Calculated properties

ωB97M(2)//PBE0-D3(BJ) run on gas-phase reaction TaCl4Br → TaCl3Br + Cl finished: DH_298 (bond dissociation enthalpy) = 349.8 kJ mol⁻¹
ωB97M-V//PBE0-D3(BJ) run on gas-phase reaction ZrMe3 → ZrMe2 + Me (remark: not checked against measurements; spin-contaminated; a ground state's spin is unsure) finished: DH_298 (bond dissociation enthalpy) = 313.3 kJ mol⁻¹, free energy change ΔG for the reaction at 298 K, 1 bar = 273 kJ mol⁻¹, free energy change ΔG for the reaction at 500 K, 1 bar = 245 kJ mol⁻¹, free energy change ΔG for the reaction at 700 K, 1 bar = 217 kJ mol⁻¹
CCSD(T)//PBE0-D3(BJ) run on gas-phase reaction Zr(NMe2)2(OH)2 → Zr(NMe2)(OH)2 + NMe2 (remark: not checked against measurements) finished: DH_298 (bond dissociation enthalpy) = 357.2 kJ mol⁻¹
PBE0-D3(BJ) run on gas-phase reaction Si(NHEt)(OMe)3 → Si(OMe)3 + NHEt (remark: not checked against measurements) finished: DH_298 (bond dissociation enthalpy) = 433.7 kJ mol⁻¹, entropy change of the reaction at 298 K and 1 bar = 190 J/(mol K)
r²SCAN-D4//PBE0-D3(BJ) run on gas-phase reaction ZnH(NMe2) → Zn(NMe2) + H finished: DH_298 (bond dissociation enthalpy) = 330.6 kJ mol⁻¹
CCSD(T)//PBE0-D3(BJ) run on the gas-phase reaction MoOF4 → MoF4 + O (remark: not checked against measurements) finished: DH_298 (bond dissociation enthalpy) = 575.0 kJ mol⁻¹
ωB97M-V//PBE0-D3(BJ) run on gas-phase reaction Te(OMe)2 → Te(OMe) + OMe (remark: not checked against measurements) finished: DH_298 (bond dissociation enthalpy) = 226.3 kJ mol⁻¹, free energy change ΔG for the reaction at 298 K, 1 bar = 176 kJ mol⁻¹, free energy change ΔG for the reaction at 500 K, 1 bar = 142 kJ mol⁻¹, free energy change ΔG for the reaction at 700 K, 1 bar = 107 kJ mol⁻¹
ωB97M(2)//PBE0-D3(BJ) run on gas-phase reaction ZrF(NMe2)3 → Zr(NMe2)3 + F (remark: not checked against measurements) finished: DH_298 (bond dissociation enthalpy) = 658.5 kJ mol⁻¹
CCSD(T)//PBE0-D3(BJ) run on gas-phase reaction AlMe2(SiCl3) → AlMe2 + SiCl3 (remark: not checked against measurements) finished: DH_298 (bond dissociation enthalpy) = 311.0 kJ mol⁻¹
r²SCAN-D4//PBE0-D3(BJ) run on the gas-phase reaction Ga(iPr)3 → Ga(iPr)2 + iPr (remark: not checked against measurements) finished: DH_298 (bond dissociation enthalpy) = 239.4 kJ mol⁻¹
ωB97M-V//PBE0-D3(BJ) run on gas-phase reaction HfFCl3 → HfCl3 + F (remark: not checked against measurements) finished: DH_298 (bond dissociation enthalpy) = 657.9 kJ mol⁻¹, free energy change ΔG for the reaction at 298 K, 1 bar = 618 kJ mol⁻¹, free energy change ΔG for the reaction at 500 K, 1 bar = 591 kJ mol⁻¹, free energy change ΔG for the reaction at 700 K, 1 bar = 564 kJ mol⁻¹
r²SCAN-D4//PBE0-D3(BJ) run on gas-phase reaction ZrCl3(OEt) → ZrCl3 + OEt (remark: not checked against measurements) finished: DH_298 (bond dissociation enthalpy) = 468.6 kJ mol⁻¹
PBE0-D3(BJ) run on the gas-phase reaction ZrCp(NMe2)3 → ZrCp(NMe2)2 + NMe2 (remark: not checked against measurements) finished: DH_298 (bond dissociation enthalpy) = 333.1 kJ mol⁻¹, entropy change of the reaction at 298 K and 1 bar = 200 J/(mol K)
ωB97M(2)//PBE0-D3(BJ) run on the gas-phase reaction Sn(NH2)4 → Sn(NH2)3 + NH2 (remark: not checked against measurements) finished: DH_298 (bond dissociation enthalpy) = 314.6 kJ mol⁻¹
r²SCAN-D4//PBE0-D3(BJ) run on the gas-phase reaction Co(dmae)2 → Co(dmae) + dmae, dmae: 2-dimethylaminoethoxo (remark: not checked against measurements) finished: DH_298 (bond dissociation enthalpy) = 463.2 kJ mol⁻¹
PBE0-D3(BJ) run on the gas-phase reaction SnCl2(SMe2) → SnCl2 + Me2S (remark: not checked against measurements) finished: DH_298 (bond dissociation enthalpy) = 87.9 kJ mol⁻¹, entropy change of the reaction at 298 K and 1 bar = 153 J/(mol K)
CCSD(T)//PBE0-D3(BJ) run on gas-phase reaction LaCl3(PH3) → LaCl3 + PH3 (remark: not checked against measurements) finished: DH_298 (bond dissociation enthalpy) = 65.9 kJ mol⁻¹
PBE0-D3(BJ) run on gas-phase reaction MoCl4 → MoCl3 + Cl finished: DH_298 (bond dissociation enthalpy) = 333.4 kJ mol⁻¹, entropy change of the reaction at 298 K and 1 bar = 137 J/(mol K)
ωB97M-V//PBE0-D3(BJ) run on gas-phase reaction BMe2Cl → BMeCl + Me (remark: not checked against measurements) finished: DH_298 (bond dissociation enthalpy) = 446.9 kJ mol⁻¹, free energy change ΔG for the reaction at 298 K, 1 bar = 396 kJ mol⁻¹, free energy change ΔG for the reaction at 500 K, 1 bar = 361 kJ mol⁻¹, free energy change ΔG for the reaction at 700 K, 1 bar = 325 kJ mol⁻¹
r²SCAN-D4//PBE0-D3(BJ) run on gas-phase reaction Ni(CO)3(PF3) → Ni(CO)2(PF3) + CO (remark: this method missed its lab check) finished: DH_298 (bond dissociation enthalpy) = 153.3 kJ mol⁻¹
CCSD(T)//PBE0-D3(BJ) run on the gas-phase reaction Ti(CF3)(NMe2)3 → Ti(CF3)(NMe2)2 + NMe2 (remark: not checked against measurements; a species has a lower, rearranged form) finished: DH_298 (bond dissociation enthalpy) = 380.9 kJ mol⁻¹
ωB97M(2)//PBE0-D3(BJ) run on gas-phase reaction AuMe3(PEt3) → AuMe3 + PEt3 (remark: this method missed its lab check) finished: DH_298 (bond dissociation enthalpy) = 192.5 kJ mol⁻¹
CCSD(T)//PBE0-D3(BJ) run on gas-phase reaction In(NMe2)3 → In(NMe2)2 + NMe2 (remark: not checked against measurements; the program warned about an electronic state) finished: DH_298 (bond dissociation enthalpy) = 234.0 kJ mol⁻¹
CCSD(T)//PBE0-D3(BJ) run on gas-phase reaction PMe2(OH) → PMe2 + OH (remark: not checked against measurements) finished: DH_298 (bond dissociation enthalpy) = 401.4 kJ mol⁻¹